LDA run on K₂Sn₂CS (No. 156) finished: mean density of states in a window of roughly ±0.2 eV centred on E_F = 0.636 states/eV per atom
LDA run on Pb₃Ge₅ (No. 25) finished: mean density of states in a window of roughly ±0.2 eV centred on E_F = 0.195 states/eV per atom
r2SCAN run on arsenic (As) (No. 166) finished: mean density of states in a window of roughly ±0.2 eV centred on E_F = 0.392 states/eV per atom, Fermi-surface average of v_F = 16.56 10⁵ m/s
PBE run on nickel disilicide (NiSi₂) (No. 225), uniaxially strained by -1.2% along [001] finished: mean density of states in a window of roughly ±0.2 eV centred on E_F = 0.302 states/eV per atom, Fermi-surface average of v_F = 6.841 10⁵ m/s, strain energy E_s = 0.505 meV atom⁻¹, stress along the uniaxial loading direction (positive for tension) = -0.999 GPa
WC run on YVCoAg (No. 38) finished: mean density of states in a window of roughly ±0.2 eV centred on E_F = 0.687 states/eV per atom, Fermi-surface average of v_F = 1.959 10⁵ m/s
r2SCAN run on hcp ruthenium (No. 194), under an applied pressure of 6 GPa finished: mean density of states in a window of roughly ±0.2 eV centred on E_F = 0.742 states/eV per atom, Fermi-surface average of v_F = 6.997 10⁵ m/s
revTPSS run on CaCu5-type YCu₅, -1.5% (0001) biaxial strain, out-of-plane dimension fixed (remark: doubtful: the average over energy may be far from the value at the Fermi level itself, and can even change the other way) finished: mean density of states in a window of roughly ±0.2 eV centred on E_F = 0.546 states/eV per atom
optB86b-vdW run on ZrTiGe₂ (No. 51), sheared by +4.5% between the [010] and [001] axes finished: mean density of states in a window of roughly ±0.2 eV centred on E_F = 0.475 states/eV per atom
WC run on WMoSiN (No. 160), under an applied pressure of 1.5 GPa finished: mean density of states in a window of roughly ±0.2 eV centred on E_F = 0.595 states/eV per atom, Fermi-surface average of v_F = 4.028 10⁵ m/s
SCAN run on MnCo (No. 221), biaxially strained by +1.5% in the (111) plane finished: mean density of states in a window of roughly ±0.2 eV centred on E_F = 0.809 states/eV per atom, Fermi-surface average of v_F = 3.388 10⁵ m/s, spin polarization near E_F = 71.14 %, maximum local spin moment = 3.100 μ_B, strain energy E_s = 7.150 meV atom⁻¹, average in-plane stress (tensile positive) = 6.308 GPa
rVV10 run on Pd₃Au₂NiSn₂ (No. 25) finished: mean density of states in a window of roughly ±0.2 eV centred on E_F = 0.484 states/eV per atom
SCAN run on LaBiTi₂O₆ (No. 155) finished: mean density of states in a window of roughly ±0.2 eV centred on E_F = 0.431 states/eV per atom